First-principles data

(101) surface of α-cristobalite SiO2 with a single-silanol density of 4.9 nm⁻², C atom (in C12H14O3Y; bonded to H, O, 2 C and Y) of the adsorbed product of the step O-Y(MeCp)2* + O3 → O-Y(MeCp)(MeCpO3)* (earlier: Y(MeCp)3 binds at O-H and loses MeCp as MeCpH), θ = 0.61 nm⁻² by PBEsol ΔSCF on r2SCAN+rVV10 geometries (remark: not checked against measurements; the product may have lower forms) -> core-level C 1s binding-energy shift (relative to C bonded to H, 2 C and Y in gaseous Y(MeCp)3, C-C 1.41 Å, C-Y 2.72 Å) 2.17 eV
hydroxylated monoclinic HfO2(-111), with 2.3 terminal OH and 2.3 bridging OH per nm², C atom (bonded to 3 H and C; one of 12 alike) of intact adsorbed Hf(OtBu)4, coverage 0.57 per nm² by PBEsol ΔSCF on r2SCAN+rVV10 geometries (remark: not checked against measurements) -> core-level C 1s binding-energy shift (relative to C bonded to 3 H and C in gaseous Hf(OtBu)4) -0.63 eV